According to MACE-MPA-0 (machine-learned potential), TiW3Se6Te2 (space group Pmm2) (remark: doubtful: it includes the strain energy of another functional's geometry) has a formation energy from the elements of -0.53 eV atom⁻¹.

According to MACE-MPA-0 (machine-learned potential), Al4Ga3ScN8 (space group Cm) has a formation energy from the elements of -1.11 eV atom⁻¹.

At the LAK level, Cu8Ni3Co (space group Pm-3m) (remark: doubtful: it includes the strain energy of another functional's geometry) shows a formation energy from the elements of 0.55 eV atom⁻¹.

According to PET-OMAD-S (machine-learned potential), ZrSi (space group Cmmm) (remark: doubtful: it relaxed to a cell whose proportions differ from the given one's by over 8%) has a formation energy from the elements of -0.63 eV atom⁻¹. Experiment gives ZrSi (phase not stated) a formation enthalpy of -154.9 kJ/mol.